Simulation summary

AgZn3 (Pmm2, no. 25) / DFT-r2SCAN / E_form -0.03 eV atom⁻¹; vs expt.: AgZn3 (P63/mmc): formation enthalpy -21.8 kJ/mol, or -0.0564 eV/atom (298 K)
CaPdCu3Bi (R3m, no. 160) / DFT-r2SCAN / E_form -0.27 eV atom⁻¹
Sr2AuScO4 (Imma, no. 74) / DFT-r2SCAN / E_form -2.73 eV atom⁻¹
Sc2CuN (P4/nmm) / DFT-r2SCAN / E_form -1.16 eV atom⁻¹
RbSc2TaO6 (R-3, no. 148) / PBE0 / E_form -3.18 eV atom⁻¹
K4Pd2PoSe2S (Cm, no. 8) / vdW-DF-cx / E_form -0.83 eV atom⁻¹
ordered Mg2.75Hg0.25As2 (C2, no. 5) / r²SCAN+rVV10 / E_form -0.69 eV atom⁻¹
Li12U3WN12 (Im-3m, no. 229) / DFT-r2SCAN / E_form -1.02 eV atom⁻¹